* Ag3 Te1(100) surface (I4/mmm, tetragonal), film thickness 6.4 Å: r2SCAN surface energy 0.54 J/m2